DFT results

At the r2SCAN+rVV10 level, a neutral vacancy on the chromium sublattice (6-fold site) in Cr$_{3}$GaC$_{2}$ (P6$_{3}$/mmc) (48-atom cell, from the pure elements) shows an E$_{f}$ of 2.81 eV.
According to SevenNet-l3i5 (machine-learned potential), a neutral interstitial oxygen atom in Ag$_{4}$Cu$_{3}$ (I4mm) (35-atom cell, Ag-rich) has an E$_{f}$ of -0.34 eV.
According to PET-OMat-S (machine-learned potential), neutral arsenic on the gallium site (site 6 of 6) in Ga$_{6}$PAs$_{4}$Sb (Cm) (36-atom cell, from the pure elements) has an E$_{f}$ of 1.74 eV.
According to TM, a neutral interstitial oxygen atom in TaW$_{3}$MoN$_{5}$ (P3m1) (40-atom cell, from the pure elements) (remark: doubtful: it includes the strain energy of another functional's geometry) has an E$_{f}$ of 4.02 eV.
According to MACE-MPA-0 (machine-learned potential), neutral scandium on the bismuth site in ScBiO$_{3}$ (P$\bar{1}$) (30-atom cell, from the pure elements) has an E$_{f}$ of -4.91 eV.
According to DFT (PBEsol), a neutral vacancy on the selenium sublattice (site 2 of 2) in Sc$_{4}$SiSe$_{3}$ (I4/mmm) (32-atom cell, from the pure elements) has an E$_{f}$ of 3.97 eV.
At the HSE06 hybrid DFT level, a neutral interstitial copper atom in LaMnSbO$_{6}$ (P312) (27-atom cell, from the pure elements) (remark: doubtful: it includes the strain energy of another functional's geometry) shows an E$_{f}$ of 2.09 eV.
According to DFT (PBEsol), the neutral chromium self-interstitial in MgCrF$_{6}$ (P312) (24-atom cell, from the pure elements) has an E$_{f}$ of -3.40 eV.
According to r2SCAN meta-GGA, a neutral vacancy on the ruthenium sublattice (site 1 of 3) in Ru$_{3}$IrCu$_{2}$Al$_{6}$ (P4mm) (48-atom cell, from the pure elements) has an E$_{f}$ of 1.49 eV.
At the SevenNet-l3i5 (machine-learned potential) level, a neutral vacancy on the yttrium sublattice (next to 3 As and 3 S) in Y$_{6}$As$_{2}$PS$_{3}$ (P$\bar{1}$) (36-atom cell, from the pure elements) shows an E$_{f}$ of 2.45 eV.
At the vdW-DF-cx level, a neutral Co-on-Al antisite (12-fold site) in HfCoAl5 (P4/mmm) (28-atom cell, from the pure elements) (remark: doubtful: it includes the strain energy of another functional's geometry) shows an E$_{f}$ of -0.70 eV.
According to DFT-LDA, a neutral Ca interstitial in CaAg8Zn4 (C2/m) (26-atom cell, from the pure elements) (remark: doubtful: it includes the strain energy of another functional's geometry) has an E$_{f}$ of 0.73 eV.
At the r2SCAN meta-GGA level, a neutral vacancy on the bromine sublattice (site 2 of 3) in MoBr$_{4}$ (C2/m) (30-atom cell, Mo-rich) (remark: doubtful: it includes the strain energy of another functional's geometry) shows an E$_{f}$ of 0.91 eV.
According to OFR2, a neutral Np vacancy in NpN (Fm-3m) (32-atom cell, N-rich) (remark: doubtful: it includes the strain energy of another functional's geometry) has an E$_{f}$ of 0.84 eV.
According to SevenNet-l3i5 (machine-learned potential), a neutral vacancy on the tellurium sublattice (site 1 of 3) in Y$_{6}$InTe$_{5}$ (C2/m) (36-atom cell, from the pure elements) has an E$_{f}$ of 3.49 eV.
At the r2SCAN+rVV10+SOC level, a neutral F interstitial in HfTiSnS6 (Cm) (27-atom cell, from the pure elements) shows an E$_{f}$ of -1.93 eV.